DFT results

## amorphous form of InGaZnO4, O atom (bonded to 3 In and 1 Ga; 3.83 Å from the defect) at an O vacancy holding one H (charge +1; as H on metal; the missing O was bonded to 1 In and 3 Ga; nearest metals Ga at 2.0 Å, Ga at 2.3 Å, Ga at 2.4 Å, In at 2.5 Å and Ga at 3.7 Å)
r2SCAN results
remark: such values missed their lab check; a learned potential made the glass
quadrupole coupling C_Q of ¹⁷O: -2.27 MHz
field-gradient asymmetry η: 0.70